DFT (r2SCAN) predicts that Ag2Sn2Y in I4/mmm, no. 139 has a wavelength (dip in reflectance) of 410 nm and a reflectance (dip in reflectance) of 44 %.
r2SCAN+rVV10 gives S2V3 in I4/mmm, no. 139 a wavelength (dip in reflectance) of 400 nm and a reflectance (dip in reflectance) of 43 %.
DFT (r2SCAN) gives In2IrNd in Cmcm, no. 63 a wavelength (dip in reflectance) of 500 nm and a reflectance (dip in reflectance) of 49 %.
DFT (r2SCAN) predicts that BeRu2Ta in Fm-3m, no. 225 has a wavelength (dip in reflectance) of 430 nm and a reflectance (dip in reflectance) of 43 %.